With PBE, we obtain for zinc-blende tin carbide a V/N of 17 A^3/atom.
With PBEsol, we obtain for ordered Nb$_{0.5}$Ta$_{0.5}$Si$_{2}$ in Amm2, No. 38 a V/N of 15 A^3/atom.
With MACE-MPA-0 (machine-learned potential), we obtain for ordered Ge$_{0.5}$Sn$_{2.5}$N$_{4}$ in Pm, No. 6 a V/N of 16 A^3/atom.
Calculations on 1T-ZrTe2 in P-3m1 with LDA yield a V/N of 27 A^3/atom.
With optB88-vdW, we obtain for CoPt$_{2}$Ni in Pmmm, No. 47 a V/N of 13 A^3/atom.
With Tersoff (force field), we obtain for GeSi$_{5}$ in Imm2, No. 44 (uniaxial [001] strain of +2%) a V/N of 21 A^3/atom.
Calculations on In$_{3}$GaPSb$_{2}$As in Pmm2, No. 25 (uniaxial [001] strain of -2%) with PET-OMat-S (machine-learned potential) yield a V/N of 30 A^3/atom.
With PET-OMat-S+D3(BJ) (machine-learned potential), we obtain for ordered W$_{0.5}$Mo$_{0.5}$Se$_{2}$ in P-6m2, No. 187 ((0001) biaxial strain, ε = +0.8%) a V/N of 20 A^3/atom.